We ran r2SCAN meta-GGA on a Be_Ga[0] center in Be2Ir4GaAl [R-3m] (32-atom supercell) and found that its density of states within about 0.4 eV of the Fermi level is 0.344 states/eV per atom. We ran DFT (PBEsol) on w-AlN (remark: doubtful: it includes the strain energy of another functional's geometry) and found that its formation energy is -1.49 eV/atom. When it is measured, the formation enthalpy is -318 kJ/mol (hexagonal, 298 K). We ran r2SCAN+D3(BJ) on a neutral Se vacancy in TiSnS3Se [P3m1] (24-atom cell) and found that its mean outward shift of the defect site's first shell of neighbours is -0.044 Å and its largest shift of a host atom is 0.647 Å. When In4S4TeSe [P1] is calculated with DFT (PBEsol) (remark: doubtful: it includes the strain energy of another functional's geometry), the formation energy is -0.45 eV/atom. When Sc6Ga2AlInN10 [Amm2] is calculated with r2SCAN meta-GGA, the density is 5.223 g/cm³, the mean distance to the nearest neighbour is 2.149 Å, the lattice constant a is 4.449 Å, the lattice constant b is 4.451 Å, the lattice constant c is 22.19 Å and the mean distance from Al to its 6 nearest neighbours is 2.179 Å. We ran HSE06@PBE on the (0001) face of hexagonal Lu2O3 (t_film = 11.4 Å) and found that its calculated band gap is 5.64 eV. In experiments on bulk Lu2O3 (cubic, Ia-3), the band gap is 5.8 eV. When a B_C center in Na2CO3 [C2/m] (B doping level: 25%) is calculated with DFT (PBEsol) (remark: doubtful: the moment doesn't fit the electron count, so bands are partly filled on this k-mesh), the net spin moment of the cell is 0.789 μB and the largest spin moment on one atom is 0.171 μB. We ran r2SCAN meta-GGA on the (100) face of Ag2GeS3 [Cmc21] (t_film = 17.5 Å) (remark: doubtful: it includes the strain energy of another functional's geometry) and found that its surface energy is 0.18 J/m2. When a W_Mo[0] center in a sheet of WMoS4 (36-atom supercell) is calculated with PBE0, the calculated widest gap near the Fermi level is 2.935 eV and the calculated gap between filled and empty levels is 2.935 eV. When the (110) surface of beta-brass (CuZn) [Pm-3m] (6.3 Å film) is calculated with DFT (PBE), the work function is 4.57 eV. When PdNiGeSi [Pmn21] is calculated with DFT (PBEsol), the formation energy is -0.48 eV/atom. We ran PBEsol+D3(BJ) on the (11-20) face of MgHgS2 [R3m] (t_film = 4.1 Å) and found that its calculated smallest direct gap is 2.660 eV. We ran SCAN on a (010)-cut slab of WMo (~9 Å thick ({110} of the parent cubic lattice)) and found that its work function is 4.80 eV. When a sheet of InSe is calculated with PBE0@PBE, the calculated band gap is 3.07 eV. When the (001) face of Co2C [Pnnm] (t_film = 4.2 Å) is calculated with PET-OMat-S (machine-learned potential), the surface energy is 2.50 J/m2. When the (11-20) face of rhombohedral Bi [R-3m] (t_film = 9.2 Å) is calculated with DFT-LDA (remark: doubtful: it includes the strain energy of another functional's geometry), the surface energy is 0.48 J/m2. When Bi (phase not stated) is measured, the mean surface energy is 0.5 J/m² (513 K).